Simulation summary

Crystal; Space group; System; Functional; Remark; Result
Al3Cr4Hf; P4/mmm; -; PBEsol; -; "density of states within about 0.2 eV of the Fermi level 0.616 states/eV per atom; spin polarisation near the Fermi level -27.00 %; largest spin moment on one atom 2.495 μB; orbital moment of the most magnetic element -0.030 μB; shear modulus (Hill average) 87.42 GPa; Young's modulus (Hill average) 215.7 GPa"
SbTa8; I4/mmm; -; PBEsol; doubtful: the cell is unstable against strain in DFT; "elastic constant C11 204.8 GPa; elastic constant C12 229.2 GPa; elastic constant C13 158.8 GPa; elastic constant C33 267.1 GPa; elastic constant C44 80.94 GPa"
Co2Rh2Ru3; C2/m; -; MACE-MPA-0 (machine-learned potential); without LO-TO splitting; top optical phonon 214 cm-1
Cu2NiO2; C2/c; spins up-up-down-down; LDA; -; "largest spin moment on one atom 1.206 μB; energy relative to the parallel start 30.04 meV per Ni atom"
Ti2Pt3; Cmcm; on the lattice of Ti2Ni3; PBEsol; -; density of states within about 0.2 eV of the Fermi level 0.782 states/eV per atom
Al4AsGa2Sb5; P3m1; -; r2SCAN; -; "elastic constant C13 28.93 GPa; elastic constant C33 116.8 GPa; elastic constant C44 30.84 GPa; Poisson's ratio (Hill average) 0.250; Vickers hardness (empirical estimate) 5.237 GPa; longitudinal speed of sound in a polycrystal 4.771 km/s"
Cu2LiY2; P4/mbm; -; HSE06; doubtful; density of states within about 0.2 eV of the Fermi level 0.732 states/eV per atom
D0a Ni3Ta; -; -; r2SCAN+rVV10; -; energy of formation -0.34 eV/atom
ordered Al0.5Ga0.5N; P-3m1; -; SevenNet-l3i5 (machine-learned potential); -; bulk modulus 243 GPa
Mn4MoNb5; P4/mmm; -; PBEsol; -; "density 9.012 g/cm³; mean distance to the nearest neighbour 2.645 Å; lattice constant a 3.063 Å; lattice constant c 15.33 Å; mean distance from the Mo site to its 8 nearest neighbours 2.713 Å"
ScTaNi4Ga2; P-6m2; -; HSE06; -; density of states within about 0.2 eV of the Fermi level 0.479 states/eV per atom
ordered LaScHf0.5Zr0.5Pt2; C222; -; AM05; -; density of states within about 0.2 eV of the Fermi level 0.783 states/eV per atom